With r²SCAN, we obtain for TiGaCl6 in R-3 an electronic density of states near the Fermi level (within about 0.2 eV) of 0.354 states/eV per atom, a modulus of rigidity (Hill average) of 27.66 GPa, an E_Hill of 65.02 GPa, a C11 of 60.80 GPa, a C12 of 6.93 GPa and a C13 of 22.84 GPa. With LDA, we obtain for the La-In-Ga compound LaInGa in P63/mmc, No. 194 an electronic density of states near the Fermi level (within about 0.2 eV) of 0.586 states/eV per atom. With WC, we obtain for the W-Co-Ni-Al compound W2CoNiAl4 in P4/mmm, No. 123 an electronic density of states near the Fermi level (within about 0.2 eV) of 0.392 states/eV per atom. With r²SCAN, we obtain for the V-Ni compound VNi5 in F-43m, No. 216 (on the lattice of TaNi5) an electronic density of states near the Fermi level (within about 0.2 eV) of 0.825 states/eV per atom. With rMS-RPBEl, we obtain for titanium(IV) selenide in R-3m, No. 166 (at 2 GPa) an electronic density of states near the Fermi level (within about 0.2 eV) of 0.246 states/eV per atom and a mean magnitude of the group velocity on the Fermi surface of 3.853 10⁵ m/s. With HSE06, we obtain for the Pd-Ni-In compound Pd2NiIn4 in R-3m, No. 166 an electronic density of states near the Fermi level (within about 0.2 eV) of 0.390 states/eV per atom. Calculations on the Mo-Co-Ni compound Mo2Co5Ni in Amm2, No. 38 with HSE03 yield an electronic density of states near the Fermi level (within about 0.2 eV) of 0.537 states/eV per atom, a spin polarization near EF of 57.44 % and a max. atomic spin moment ms of 1.474 Bohr magnetons. With rMS-RPBEl, we obtain for zirconium monogermanide in Pnma, No. 62 (-2.25% biaxial strain in the (001) plane) an electronic density of states near the Fermi level (within about 0.2 eV) of 0.219 states/eV per atom. Calculations on platinum monogermanide in P63/mmc, No. 194 with AM05 yield an electronic density of states near the Fermi level (within about 0.2 eV) of 0.430 states/eV per atom. With HSE06, we obtain for the Ag-Rh compound Ag2Rh5 in I4/mmm, No. 139 an electronic density of states near the Fermi level (within about 0.2 eV) of 0.715 states/eV per atom. With r2SCAN+D3(BJ), we obtain for elemental bromine in Immm, No. 71 an electronic density of states near the Fermi level (within about 0.2 eV) of 0.536 states/eV per atom, a mean magnitude of the group velocity on the Fermi surface of 8.569 10⁵ m/s and a total-energy difference E − E_Cmce of 125.4 meV per atom. Calculations on cubic perovskite BaNbO3 (-0.5% biaxial strain in the (111) plane) with SCAN+rVV10 yield an electronic density of states near the Fermi level (within about 0.2 eV) of 0.247 states/eV per atom, an E_strained − E_unstrained of 0.751 meV per atom and a half-trace of the in-plane stress tensor (compression negative) of -1.608 GPa. With MS2, we obtain for barium lead tantalum oxide (BaPbTa2O6) in P4/mmm, No. 123 (+2% biaxial strain in the (001) plane, other dimensions held) an electronic density of states near the Fermi level (within about 0.2 eV) of 0.365 states/eV per atom. Calculations on the W-Ni-Cu compound WNiCu in Cmmm, No. 65 with PBEsol yield an electronic density of states near the Fermi level (within about 0.2 eV) of 0.869 states/eV per atom. Calculations on Sn3S4Te2 in P3m1, No. 156 with HSE06+D3(BJ) yield an electronic density of states near the Fermi level (within about 0.2 eV) of 0.223 states/eV per atom. With r²SCAN, we obtain for Rh2Pd7 in Fmmm an electronic density of states near the Fermi level (within about 0.2 eV) of 0.928 states/eV per atom, a spin polarization near EF of -63.95 % and a max. atomic spin moment ms of 1.465 Bohr magnetons. Calculations on FeV2S6 in C2/m with MS-PBEl (remark: doubtful) yield an electronic density of states near the Fermi level (within about 0.2 eV) of 0.314 states/eV per atom. With LAK, we obtain for WC-type niobium(III) nitride in P-6m2, No. 187 (+1.5% shear strain between [11-20] and [1-100]) an electronic density of states near the Fermi level (within about 0.2 eV) of 0.057 states/eV per atom, an E_strained − E_unstrained of 1.452 meV per atom and a shearing stress (τ) of 2.760 GPa. Calculations on calcium iridium aluminum silicide (CaIrAl4Si2) in P4/mmm, No. 123 (+3.6% shear strain between [100] and [001]) with HSE12 yield an electronic density of states near the Fermi level (within about 0.2 eV) of 0.129 states/eV per atom. Calculations on the Ru-Rh-Ni compound Ru7RhNi2 in P3m1, No. 156 with TM yield an electronic density of states near the Fermi level (within about 0.2 eV) of 0.997 states/eV per atom. Calculations on the Ti-Mn-Co-Ga compound TiMnCoGa in F-43m, No. 216 with LDA yield an electronic density of states near the Fermi level (within about 0.2 eV) of 1.048 states/eV per atom, a mean magnitude of the group velocity on the Fermi surface of 1.418 10⁵ m/s, a spin polarization near EF of -84.64 %, a modulus of rigidity (Hill average) of 104.9 GPa, an E_Hill of 272.1 GPa and a C11 of 331.1 GPa. Calculations on the Sr-Pb-Bi compound SrPbBi2 in P4/mmm, No. 123 (on the lattice of SrGaBi2) with LDA yield an electronic density of states near the Fermi level (within about 0.2 eV) of 0.589 states/eV per atom and a mean magnitude of the group velocity on the Fermi surface of 7.177 10⁵ m/s. With PBEsol, we obtain for HfTaW2C4 in C2/m (+0.8% biaxial strain in the (001) plane) an electronic density of states near the Fermi level (within about 0.2 eV) of 0.240 states/eV per atom, an E_strained − E_unstrained of 2.914 meV per atom and a half-trace of the in-plane stress tensor (compression negative) of 5.810 GPa. Calculations on the Cu-Ni-Pt compound CuNiPt6 in I4/mmm, No. 139 with v2-sregTM yield an electronic density of states near the Fermi level (within about 0.2 eV) of 1.478 states/eV per atom.